{"compound": "rocksalt CsF", "system": "point defect v_Cs⁰, 32 atoms per supercell", "method": "DFT-r2SCAN", "total magnetic moment per cell [Bohr magnetons]": 1, "largest atomic spin magnetic moment [Bohr magnetons]": 0.076}
{"compound": "Si₄CGe₃", "space_group": "R3m, no. 160", "method": "revTPSS", "N(E) within ~0.4 eV of E_F [states/eV per atom]": 0.076}
{"compound": "Sn2SSe", "space_group": "R-3m", "method": "optB86b-vdW", "remark": "doubtful: it includes the strain energy of another functional's geometry", "E_form [eV atom⁻¹]": -0.52}
{"compound": "SiTe₂", "space_group": "I-42d, no. 122", "system": "(110) surface, thickness t = 20.0 Å", "method": "DFT-PBEsol", "surface energy [J m-2]": 0.47}